First-principles data

When Heusler TiCu2Al ((001)-plane biaxial strain: +1.6%) is calculated with HISS, the DOS near E_F (about ±0.2 eV) is 0.326 states/eV per atom, the Fermi velocity averaged over the Fermi surface is 6.584 10⁵ m/s, the energy relative to the unstrained structure is 1.692 meV per atom and the mean in-plane stress (negative in compression) is 1.687 GPa.
We ran r2SCAN on In3GaTeS3 (Pm) (under biaxial strain of +1.5% in the (001) plane, other dimensions fixed) and found that its average distance from each atom to its closest neighbor is 2.518 Å, its shortest center-to-vertex distance in the Ga coordination polyhedron is 2.329 Å and its longest Ga–neighbour distance in the first coordination sphere is 2.707 Å.
We ran r²SCANh on MgLuNS (P4/mmm) (on the lattice of MgScNS) and found that its computed direct band gap is 1.797 eV.
We ran HSE06+D3(BJ) on Pt5S3Se5Te2 (P3m1) (remark: doubtful: it relaxed to a cell whose proportions differ from the given one's by over 8%) and found that its V/N is 19.1 Å³ per atom.
When indium gallium zinc oxide (R3m) is calculated with r2SCAN, the V/N is 11.7 Å³ per atom.
We ran PBEsol on TiCuB (Cmcm) and found that its bulk modulus K is 197 GPa.
When Mg2SnPbS2Se2 (Cm) (-1% uniaxial strain along [001]) is calculated with r2SCAN (remark: without LO-TO splitting), the top zone-centre optical mode is 319 1/cm.
We ran PBEsol on CsRbK2Cd4As4 (C2/m) (uniaxial strain ε = +1.2% along [001]) (remark: without LO-TO splitting) and found that its top zone-centre optical mode is 199 1/cm.
We ran HSE06 on Rb2CsRhF6 (Fm-3m) and found that its computed VBM–CBM gap is 4.79 eV.
We ran SCAN+rVV10 on RbKMgH4 (I4mm) and found that its m_e* is 0.47 m0.
When ScBi3Se6 (R3m) is calculated with PET-OMat-S+D3(BJ) (machine-learned potential), the lowest optical phonon frequency at Γ (imaginary shown as negative) is 17.21 1/cm.
We ran MS2 on CsRbCaFI3 (Imm2) (remark: doubtful: it includes the strain energy of another functional's geometry) and found that its ΔE_f is -2.16 eV atom⁻¹.